{"formula": "SrIrO3", "sg": "Cmcm, orthorhombic", "xc": "r²SCAN", "5d-projected electron count per Ir site in the occupied bands": 6.8, "occupied Ir 5d band center relative to the Fermi level [eV]": -3.60, "2p-projected electron count per O site in the occupied bands": 5.0, "occupied O 2p band center relative to the Fermi level [eV]": -4.34}
{"formula": "LaRhIn4", "sg": "Pmma, orthorhombic", "xc": "r²SCAN", "5s-projected electron count per In site in the occupied bands": 1.0, "occupied In 5s band center relative to the Fermi level [eV]": -6.23, "5p-projected electron count per In site in the occupied bands": 2.0, "occupied In 5p band center relative to the Fermi level [eV]": -3.51}
{"formula": "SrMnO2Br", "sg": "Cmcm, orthorhombic", "xc": "r2SCAN+U", "3d-projected electron count per Mn site in the occupied bands": 4.9, "barycentre of the filled part of the Mn 3d band referenced to the valence band edge Ev [eV]": -2.70, "2p-projected electron count per O site in the occupied bands": 5.1, "barycentre of the filled part of the O 2p band referenced to the valence band edge Ev [eV]": -1.98, "4p-projected electron count per Br site in the occupied bands": 5.7, "barycentre of the filled part of the Br 4p band referenced to the valence band edge Ev [eV]": -1.20}
{"formula": "GaRhO3", "sg": "Cmc21, orthorhombic", "xc": "r2SCAN+rVV10", "4s-projected electron count per Ga site in the occupied bands": 0.5, "barycentre of the filled part of the Ga 4s band referenced to the valence band edge Ev [eV]": -7.08, "4p-projected electron count per Ga site in the occupied bands": 0.7, "barycentre of the filled part of the Ga 4p band referenced to the valence band edge Ev [eV]": -5.53, "4d-projected electron count per Rh site in the occupied bands": 7.3, "barycentre of the filled part of the Rh 4d band referenced to the valence band edge Ev [eV]": -2.31}
{"formula": "La2NiPdP2", "sg": "P-6m2", "xc": "r²SCAN", "4d-projected electron count per Pd site in the occupied bands": 9.2, "occupied Pd 4d band center relative to the Fermi level [eV]": -3.85, "3p-projected electron count per P site in the occupied bands": 3.8, "occupied P 3p band center relative to the Fermi level [eV]": -3.46}
{"formula": "Ba4Pt3Ge", "sg": "Pmm2, orthorhombic", "xc": "r²SCAN", "5p-projected electron count per Ba site in the occupied bands": 6.0, "occupied Ba 5p band center relative to the Fermi level [eV]": -13.83, "5d-projected electron count per Pt site in the occupied bands": 9.4, "occupied Pt 5d band center relative to the Fermi level [eV]": -2.65, "4s-projected electron count per Ge site in the occupied bands": 1.7, "occupied Ge 4s band center relative to the Fermi level [eV]": -8.16}
{"formula": "La2MgFe2", "sg": "Cmmm, orthorhombic", "xc": "r²SCAN", "5d-projected electron count per La site in the occupied bands": 2.6, "occupied La 5d band center relative to the Fermi level [eV]": -1.66, "4f-projected electron count per La site in the occupied bands": 0.2, "occupied La 4f band center relative to the Fermi level [eV]": -1.11, "3d-projected electron count per Fe site in the occupied bands": 6.7, "occupied Fe 3d band center relative to the Fermi level [eV]": -2.56}
{"formula": "Th4Sb2AsP", "sg": "P2/m, monoclinic", "xc": "r2SCAN+rVV10", "6d-projected electron count per Th site in the occupied bands": 2.7, "5f-projected electron count per Th site in the occupied bands": 0.5, "occupied Th 5f band center relative to the Fermi level [eV]": -1.85, "5s-projected electron count per Sb site in the occupied bands": 1.4, "occupied Sb 5s band center relative to the Fermi level [eV]": -9.46, "5p-projected electron count per Sb site in the occupied bands": 3.6}
{"formula": "KCuPO4", "sg": "P21, monoclinic", "xc": "r2SCAN+U", "2p-projected electron count per O site in the occupied bands": 5.1, "barycentre of the filled part of the O 2p band referenced to the valence band edge Ev [eV]": -2.81}
{"formula": "La2Au3Zn4In", "sg": "P-4m2, tetragonal", "xc": "r²SCAN", "5d-projected electron count per La site in the occupied bands": 2.4, "occupied La 5d band center relative to the Fermi level [eV]": -2.30, "4f-projected electron count per La site in the occupied bands": 0.2, "occupied La 4f band center relative to the Fermi level [eV]": -1.70, "5d-projected electron count per Au site in the occupied bands": 9.7, "occupied Au 5d band center relative to the Fermi level [eV]": -4.92}
{"formula": "Sr2Sn2Bi", "sg": "Cmmm, orthorhombic", "xc": "r2SCAN+rVV10", "6p-projected electron count per Bi site in the occupied bands": 4.1, "occupied Bi 6p band center relative to the Fermi level [eV]": -2.04}
{"formula": "KNpSnCl6", "sg": "P-31c", "xc": "r2SCAN+U", "3p-projected electron count per K site in the occupied bands": 6.0, "barycentre of the filled part of the K 3p band referenced to the valence band edge Ev [eV]": -13.17, "6d-projected electron count per Np site in the occupied bands": 1.6, "5f-projected electron count per Np site in the occupied bands": 4.2, "barycentre of the filled part of the Np 5f band referenced to the valence band edge Ev [eV]": -0.29, "5s-projected electron count per Sn site in the occupied bands": 2.0}
{"formula": "Zr5Mn4Al", "sg": "Pmmm, orthorhombic", "xc": "r²SCAN", "4d-projected electron count per Zr site in the occupied bands": 3.3, "occupied Zr 4d band center relative to the Fermi level [eV]": -1.53, "3d-projected electron count per Mn site in the occupied bands": 5.6, "occupied Mn 3d band center relative to the Fermi level [eV]": -2.44, "3p-projected electron count per Al site in the occupied bands": 2.4, "occupied Al 3p band center relative to the Fermi level [eV]": -2.47}
{"formula": "C10H9NO3", "sg": "P-1, triclinic", "xc": "r2SCAN+rVV10", "2p-projected electron count per N site in the occupied bands": 3.7, "barycentre of the filled part of the N 2p band referenced to the valence band edge Ev [eV]": -4.55}
{"formula": "Hf2TiNbO", "sg": "P4/mmm", "xc": "r²SCAN", "5d-projected electron count per Hf site in the occupied bands": 2.9, "occupied Hf 5d band center relative to the Fermi level [eV]": -1.97, "3d-projected electron count per Ti site in the occupied bands": 2.7, "occupied Ti 3d band center relative to the Fermi level [eV]": -1.78, "4d-projected electron count per Nb site in the occupied bands": 4.4, "occupied Nb 4d band center relative to the Fermi level [eV]": -1.54}
{"formula": "Hf2N", "sg": "I41/amd", "xc": "r²SCAN", "5d-projected electron count per Hf site in the occupied bands": 2.8, "occupied Hf 5d band center relative to the Fermi level [eV]": -2.56, "2p-projected electron count per N site in the occupied bands": 4.1, "occupied N 2p band center relative to the Fermi level [eV]": -5.52}
{"formula": "Sr2Cu6Zn3", "sg": "R-3c", "xc": "r²SCAN", "3d-projected electron count per Cu site in the occupied bands": 9.8, "occupied Cu 3d band center relative to the Fermi level [eV]": -2.99, "3d-projected electron count per Zn site in the occupied bands": 10, "occupied Zn 3d band center relative to the Fermi level [eV]": -7.52}
{"formula": "YNbRh2Bi2", "sg": "Pmn21, orthorhombic", "xc": "r²SCAN", "6s-projected electron count per Bi site in the occupied bands": 1.6, "barycentre of the filled part of the Bi 6s band referenced to the valence band edge Ev [eV]": -11.41, "6p-projected electron count per Bi site in the occupied bands": 3.5, "barycentre of the filled part of the Bi 6p band referenced to the valence band edge Ev [eV]": -3.16}
{"formula": "K3Cu2CrCl9", "sg": "C2/m, monoclinic", "xc": "r2SCAN+U", "3p-projected electron count per Cl site in the occupied bands": 5.6, "occupied Cl 3p band center relative to the Fermi level [eV]": -2.37}
{"formula": "BaAs2Te4", "sg": "Fdd2, orthorhombic", "xc": "r2SCAN+rVV10", "5p-projected electron count per Ba site in the occupied bands": 6.0, "barycentre of the filled part of the Ba 5p band referenced to the valence band edge Ev [eV]": -13.41, "4s-projected electron count per As site in the occupied bands": 1.8, "barycentre of the filled part of the As 4s band referenced to the valence band edge Ev [eV]": -11.03, "4p-projected electron count per As site in the occupied bands": 3.2, "barycentre of the filled part of the As 4p band referenced to the valence band edge Ev [eV]": -3.73}
{"formula": "SnTaTe2", "sg": "P-6m2, hexagonal", "xc": "r2SCAN+rVV10", "5s-projected electron count per Sn site in the occupied bands": 1.8, "occupied Sn 5s band center relative to the Fermi level [eV]": -6.55, "5p-projected electron count per Sn site in the occupied bands": 2.2, "occupied Sn 5p band center relative to the Fermi level [eV]": -2.61, "5d-projected electron count per Ta site in the occupied bands": 4.2, "occupied Ta 5d band center relative to the Fermi level [eV]": -2.40}
{"formula": "YInTe2", "sg": "Amm2", "xc": "r2SCAN+rVV10", "5p-projected electron count per Te site in the occupied bands": 4.4, "barycentre of the filled part of the Te 5p band referenced to the valence band edge Ev [eV]": -3.43}
{"formula": "SrMgAg2Ga", "sg": "Imm2", "xc": "r²SCAN", "4d-projected electron count per Ag site in the occupied bands": 9.9, "occupied Ag 4d band center relative to the Fermi level [eV]": -5.09, "4s-projected electron count per Ga site in the occupied bands": 1.6, "occupied Ga 4s band center relative to the Fermi level [eV]": -6.21, "4p-projected electron count per Ga site in the occupied bands": 3.1, "occupied Ga 4p band center relative to the Fermi level [eV]": -1.93}
{"formula": "SnSbF5", "sg": "Pbcm", "xc": "r2SCAN+rVV10", "5p-projected electron count per Sb site in the occupied bands": 1.2, "barycentre of the filled part of the Sb 5p band referenced to the valence band edge Ev [eV]": -4.18, "2p-projected electron count per F site in the occupied bands": 5.6, "barycentre of the filled part of the F 2p band referenced to the valence band edge Ev [eV]": -3.92}